Compound & Space group & Theory & Remark & Result \\
\hline
BaCuO2 & Cmcm & PBEsol+DMFT & - & computed band gap 2.00 eV \\
rhombohedral CdGeO$_{6}$Zn$_{3}$ & R3m, no. 160 & r2SCAN meta-GGA & without LO-TO splitting & highest phonon wavenumber at q = 0 (without LO–TO splitting) 611 cm-1 \\